DFT results

Formula & System & Functional & Remark & ⟨d⟩ of the stretching bonds [Å] \\
\hline
α-cristobalite SiO2(101) with 4.9 single silanols per nm² & band of the antisymmetric C-H stretch of CH2 bonded to two C (mixed with the C-H stretch of CH bonded to two C and Ir; 3 modes per cell) at the reacting site after the step O-H* + Ir(EtCp)(cod) → O-Ir(cod)* + EtCpH (cod = 1,5-cyclooctadiene), 1.6 nm² cell & rev-vdW-DF2 & the product may have lower forms & 1.103 \\